DFT results

compound & symmetry & case & method & result \\
\hline
SnAs$_{2}$Te$_{4}$ & R-3m & - & HSE06 hybrid DFT & computed layer band gap 0.72 eV \\
EuCuAs(10-12) surface & P6$_{3}$/mmc & CuAs-terminated, with 2 Eu beneath & r2SCAN meta-GGA & work function 3.34 eV \\